| crystal | symmetry | functional | modulus of elasticity in shear [GPa] | Young's modulus [GPa] |
|---|---|---|---|---|
| Sc2TiO5 | Cmcm | DFT (r2SCAN) | 70 | 184 |
| Ti4MoC5 | P6_3/mmc | DFT (r2SCAN) | 208.4 | 502 |